Simulation summary

compound & symmetry & system & theory & computed band gap [eV] & measured \\
\hline
CdTe (cadmium(II) telluride) & P4$_{2}$/mnm & (101)-oriented surface, d$_{slab}$ = 11.9 Å & MGGAC & 2.5 & bulk CdTe (phase not stated): band gap 1.44 eV (298 K, one of two phases listed, phase not identified) \\
W$_{2}$SeTe$_{3}$ & P2/m & 2D sheet, N = 4 layers & HSE & 1.3 & - \\